Simulation summary

BaCa2Ti3O9 (Cmmm, no. 65), lattice parameters set to BaSr2Ti3O9 values
functional: GGA-PBE
remark: doubtful
directionally averaged hole effective mass (harmonic mean): 1.216 m0

InGa2Al3N6 (Pm)
functional: r²SCAN
density: 5.039 g/cc
mean NN distance: 1.914 Å
lattice parameter a: 5.537 Å
lattice parameter b: 3.188 Å
length of lattice vector c: 7.829 Å
interaxial angle β in the conventional cell: 90.08 °